First-principles data

Q: What does LDA give for SrPd2Sb (Pnma)?
A: The theoretical band gap is 0.00 eV.

Q: What does r2SCAN0 give for BaAs2F8 (C2/m, No. 12)?
A: The theoretical band gap is 7.11 eV.